| compound | symmetry | case | theory | result |
|---|---|---|---|---|
| orthorhombic ordered In0.8Ga0.2As0.4Sb0.6 | Imm2 | (100) face, 6.7 Å slab | HSE | calculated smallest direct gap 1.046 eV |
| tetragonal lead cadmium sulfide (Pb4CdS5) | I4/m | (001) face, 11.7 Å slab | r²SCAN | ionization potential 4.68 eV |